Simulation summary

Crystal & Space group & Case & Method & Room-temperature spectral width of the acceptor emission [eV] & Huang-Rhys factor of the defect \\
\hline
KMg2PTe & C2/m & Si on P's site & DFT-r2SCAN & 0.37 & 14.5 \\